Formula  Symmetry  System  Theory  Remark  Specific surface energy [J m⁻²]
NdP  Fm-3m  (001) surface, 5.8 Å film  HSEsol  doubtful: it includes the strain energy of another functional's geometry  0.66
Mn₄TiZr  P3̄m1, No. 164  (101̄0)-oriented surface, 12.4 Å thick film  GGA-PBEsol  -  2.79
plumbic oxide  Pnma, No. 62  (001)-oriented surface, 14.1 Å thick film  BEEF-vdW  doubtful: it includes the strain energy of another functional's geometry  0.84
Al₂GaNi₄Y  R3̄m, No. 166  (101̄0)-oriented surface, 3.5 Å thick film  HSEsol  doubtful: it includes the strain energy of another functional's geometry  1.94
Zn₂Ag₃La  P6₃/mmc, No. 194  (101̄0)-oriented surface, 3.9 Å thick film  PET-OMAD-S (machine-learned potential)  -  0.97
Cu₂SiS₃  Imm2, No. 44  (010)-oriented surface, 10.8 Å thick film  r²SCAN+D4  -  0.49
MoW₄Nb₅  P4/mmm, No. 123  (110)-oriented surface, 6.8 Å thick film  GGA-PBEsol  -  3.06
AlCs₆Sb₃  P2₁/m, No. 11  (010)-oriented surface, 9.7 Å thick film  r²SCAN  -  0.27
AlGa₅Co₆  Cmmm, No. 65  (010)-oriented surface, 6.0 Å thick film  N12  doubtful: it includes the strain energy of another functional's geometry  1.88
HgCd₄S₄Se  Imm2, No. 44  (100)-oriented surface, 8.3 Å thick film  HSE  -  0.34
MnYCsBr₆  P312, No. 149  (112̄0)-oriented surface, 10.5 Å thick film  HISS  doubtful: it includes the strain energy of another functional's geometry  0.18
Al₃Cu₂NiZr₃  P6̄2m, No. 189  (101̄0)-oriented surface, 16.9 Å thick film  BEEF-vdW  doubtful: it includes the strain energy of another functional's geometry  2.04